r²SCAN predicts that Al3 Pt2 V1 (space group P-3m1) (remark: the magnetic order is undecided) has a magnetic moment of 0.0 Bohr magnetons per atom. r²SCAN predicts that Ni6Ir (space group C2) has a magnetic moment of 0.8 Bohr magnetons per atom. r2SCAN+rVV10 predicts that Mn2 S4 V1 (space group Pnma) (remark: the magnetic order is undecided) has a magnetic moment of 0.9 Bohr magnetons per atom. r²SCAN gives Ge3 Re4 (space group I-43d) a magnetic moment of 0.0 Bohr magnetons per atom. r²SCAN predicts that F6 Sc1 Y1 (space group Pmn2_1) has a magnetic moment of 0.0 Bohr magnetons per atom. r²SCAN predicts that LaMgNiN2 (space group Pmmn) (remark: the magnetic order is undecided) has a magnetic moment of 0.2 Bohr magnetons per atom. r2SCAN+rVV10 gives As4 Cd2 Si1 Sn1 (space group I-4) a magnetic moment of 0.0 Bohr magnetons per atom. r2SCAN+rVV10 gives Ag3 Sc1 Te5 Zr1 (space group Pnma) a magnetic moment of 0.0 Bohr magnetons per atom. r2SCAN+rVV10 predicts that Be1 Bi2 Sn1 (space group P-1) has a magnetic moment of 0.0 Bohr magnetons per atom. r²SCAN predicts that Lu2 O6 Ru1 (space group P321) has a magnetic moment of 0.2 Bohr magnetons per atom. r2SCAN+rVV10 gives Al2 Br6 Dy1 P1 (space group Cm) (remark: 4f moments left out) a magnetic moment of 0.0 Bohr magnetons per atom. HSE predicts that As2 Ca2 Cl2 Mg1 Zn1 (space group R3m) has a magnetic moment of 0.0 Bohr magnetons per atom. HSE gives Cr3 K4 O12 Sr1 (space group P-3) a magnetic moment of 0.0 Bohr magnetons per atom. r²SCAN gives Co1 Pd5 Si3 (space group Amm2) (remark: the magnetic order is undecided) a magnetic moment of 0.0 Bohr magnetons per atom. r²SCAN predicts that Au2 O4 Sr3 (space group P-3m1) has a magnetic moment of 0.0 Bohr magnetons per atom. r²SCAN gives Co3 Tc1 Th2 (space group C2/m) a magnetic moment of 0.3 Bohr magnetons per atom. r²SCAN predicts that Ca2 O6 Tc1 Ti1 (space group P2_1/c) has a magnetic moment of 0.0 Bohr magnetons per atom. r2SCAN+U predicts that InGaV2O6 (space group P21) has a magnetic moment of 0.0 Bohr magnetons per atom. r2SCAN+U gives Fe1 Na2 O6 Rh1 (space group P2_1/c) a magnetic moment of 0.0 Bohr magnetons per atom. r²SCAN gives Al2 C3 Ca1 Si1 (space group Pnma) a magnetic moment of 0.0 Bohr magnetons per atom. r²SCAN predicts that ThC (space group C2/m) has a magnetic moment of 0.1 Bohr magnetons per atom. r2SCAN+rVV10 gives Fe7 Nb4 Si1 (space group P-3m1) a magnetic moment of 0.0 Bohr magnetons per atom. r²SCAN gives Cu2 In1 Ni1 (space group Fm-3m) a magnetic moment of 0.0 Bohr magnetons per atom. r²SCAN predicts that Ca1 Ge4 In3 (space group I-4m2) has a magnetic moment of 0.0 Bohr magnetons per atom. r2SCAN+rVV10 gives Y3S5 (space group P63/mmc) (remark: the magnetic order is undecided) a magnetic moment of 0.1 Bohr magnetons per atom. r²SCAN gives CO2 (space group Pbcn) a magnetic moment of 0.0 Bohr magnetons per atom. r²SCAN predicts that Mo1 O6 Sc2 (space group P2/c) has a magnetic moment of 0.0 Bohr magnetons per atom. r2SCANh predicts that K2 Te3 Ti1 (space group Cmc2_1) has a magnetic moment of 0.0 Bohr magnetons per atom. r²SCAN predicts that Ba6 Cu2 Nb5 O21 (space group P2/m) has a magnetic moment of 0.0 Bohr magnetons per atom. r2SCAN+rVV10 gives S5 Te2 (space group P2_12_12_1) a magnetic moment of 0.0 Bohr magnetons per atom. r²SCAN gives MnFe2Pd (space group P4/mmm) a magnetic moment of 1.9 Bohr magnetons per atom. GGA-PBEsol predicts that Pa2SiC2 (space group I4/mmm) has a magnetic moment of 0.0 Bohr magnetons per atom.